Compound & System & Theory & Minimum band offset relative to CdTe (HSE06) [eV] & HSE06 valence band offset (hole barrier) from CdTe at the most stable surface [eV] & ΔE$_{c}$ relative to CdTe (HSE06, most stable surface) [eV] \\
\hline
hexagonal InGaO$_{3}$ & (10$\bar{1}$0) face & band alignment (HSE06, as a correction to r²SCAN+rVV10) & 0.17 & 1.57 & 0.17 \\